DFT results

CaTcF<sub>6</sub> (space group #225) by DFT-PBEsol -> relative total energy (P312 phase taken as zero) -21.63 meV atom⁻¹
SrWF<sub>6</sub> (space group #225), I4/m symmetry prior to optimization by BEEF-vdW -> relative total energy (P312 phase taken as zero) -4.79 meV atom⁻¹